formula; symmetry; functional; calculated least direct gap [eV]; density [g/cm³]; energy above competing phases [meV/atom]
TlMo3S3; P63/m; hybrid DFT (HSE06); 0.59; 6.45; -39